Calculated properties

1. Ba2Au5Sb2As (P-4m2): HSE (remark: doubtful) D(E) averaged from about 0.2 eV below to about 0.2 eV above EF 0.262 states/eV per atom
2. Ni-Pd-Au-Zn compound NiPdAuZn3 (I4/mmm, No. 139): HSE atomic volume 14 Å^3/atom
3. V4CoNi3Si4 (vanadium cobalt nickel silicide) (Pmm2, No. 25): HISS D(E) averaged from about 0.4 eV below to about 0.4 eV above EF 0.251 states/eV per atom
4. Mg2Pb3S3Se2 (Imm2, No. 44), P = 8 GPa: HLE16 calculated bandgap energy 1.2 eV
5. InSbSSe2 (P3m1): rev-vdW-DF2 imaginary refractive index (193 nm) 1.586
6. CaNiSi2 (calcium nickel silicide) (R-3m, No. 166): GGA-PBEsol (remark: without LO-TO splitting) highest Γ-point phonon frequency 339 1/cm
7. C10H2Cl2O2S2 (P21/c, No. 14), P = 4 GPa: N12-SX calculated direct gap Eg,dir 1.067 eV
8. C26H16Se2 (P21/c, No. 14): r2SCAN+D3(BJ) E_f 0.0 eV/atom
9. Sr2CoWO6 (Fm-3m): GGA-PBEsol length of lattice vector a 7.862 angstrom, density 7.026 g/cm^3, avg. NN distance rNN 2.103 angstrom, minimum first-shell distance around Sr 2.780 angstrom, maximum distance from Sr to its first-shell neighbors 2.780 angstrom
10. KRhS2 (R3m): BEEF-vdW E_f -0.8 eV/atom
11. purple plague (gold dialuminide) (Fm-3m, No. 225), -2% uniaxial deformation along [110]: TM D(E) averaged from about 0.2 eV below to about 0.2 eV above EF 0.302 states/eV per atom, average band velocity magnitude at EF 10.70 10⁵ m/s, strain-induced change in total energy 1.763 meV per atom, uniaxial stress (tension positive) -1.687 GPa
12. AsS3Sb3 (P21/m, No. 11): GGA-PBEsol density 5.025 g/cm^3, avg. NN distance rNN 2.572 angstrom, length of lattice vector a 8.104 angstrom, unit cell dimension b 3.961 angstrom, unit cell dimension c 11.19 angstrom, lattice angle β of the conventional cell 99.25 °
13. Cd2FeO3Cl (P4/nmm): r2SCAN+D3(BJ) net magnetization 0.7 μB/atom
14. Ba2NbIrO6 (Fm-3m): HSE calculated direct gap Eg,dir 2.995 eV
15. Hf-Sc-Cu compound HfSc2Cu (P4/mmm, No. 123): MS-PBEl E_f -0.1 eV/atom
16. carbon dioxide (Pa-3, No. 205), +3% uniaxial deformation along [110]: PET-OMat-S+D3(BJ) (machine-learned potential) strain-induced change in total energy 0.306 meV per atom, uniaxial stress (tension positive) 0.221 GPa